Simulation summary

cubic CuSbSe [P2₁3], Sn-for-Sb substitution, substitution level 1/8
functional: GGA-PBEsol
energy of substitution: -0.48 eV

WP2 [C2/m], Cl substituting for P (6-fold site), 1 in 24
functional: vdW-DF
remark: doubtful: it includes the strain energy of another functional's geometry
energy of substitution: 1.91 eV

δ-Al3Ni2 [P-3m1], Zn substituting for Ni, 1 in 12
functional: MACE-MPA-0 (machine-learned potential)
energy of substitution: 1.58 eV

rhombohedral Ag₃Cu₂Al₃ intermetallic [R3m], Zn-for-Al substitution (next to 9 Al and 3 Cu), substitution level 1/12
functional: SevenNet-0 (machine-learned potential)
energy of substitution: 0.13 eV

Ti2PdZn [F-43m], Mn substituting for Ti (next to 4 Pd and 4 Ti), 1 in 16
functional: HSE
energy of substitution: 0.24 eV

hexagonal ordered Hg₀.₅Zn₀.₅Te [P6₃mc], Ga-for-Zn substitution, substitution level 1/8
functional: GGA-PBEsol
energy of substitution: 0.77 eV

rhombohedral KClF₆ [R3̄], Br-for-Cl substitution, substitution level 1/4
functional: LAK
remark: doubtful: it includes the strain energy of another functional's geometry
energy of substitution: -2.79 eV

Ba3NiO4 [R-3c], Ge substituting for Ni, 1 in 4
functional: r²SCAN
energy of substitution: -1.32 eV

rhombohedral Zr₃Pt₄ intermetallic [R3̄], Pd-for-Pt substitution (site 1 of 3), substitution level 1/16
functional: TM
remark: doubtful: it includes the strain energy of another functional's geometry
energy of substitution: 0.42 eV

monoclinic Cs₄HClBr₂ [P2/m], I-for-Cl substitution, substitution level 1/4
functional: HSE
energy of substitution: 0.89 eV

cubic AgAl₇ intermetallic [Fm3̄m], Pd-for-Ag substitution, substitution level 1/4
functional: WC
remark: doubtful: it includes the strain energy of another functional's geometry
energy of substitution: -1.58 eV

tetragonal yttrium dicarbide, Br-for-C substitution, substitution level 1/16
functional: MACE-MPA-0 (machine-learned potential)
energy of substitution: 2.58 eV

orthorhombic Ga₃Al₃P₂As₄ [Pmm2], Si-for-Ga substitution (next to 3 As and 1 P), substitution level 1/6
functional: vdW-DF-cx
remark: doubtful: it includes the strain energy of another functional's geometry
energy of substitution: 1.50 eV

Pb4SSeTe2 [R-3m], Cl substituting for Se, 1 in 4
functional: optB88-vdW
remark: doubtful: it includes the strain energy of another functional's geometry
energy of substitution: -0.38 eV

BiSb3Se4Te2 [Cm], N substituting for Se (site 2 of 4), 1 in 12
functional: HSE06+D3(BJ)
remark: doubtful: it includes the strain energy of another functional's geometry
energy of substitution: 2.88 eV

Ca4LaY3Te8 [R-3m], S substituting for Te (next to 3 Ca, 1 La and 2 Y), 1 in 16
functional: GGA-PBEsol
energy of substitution: -0.95 eV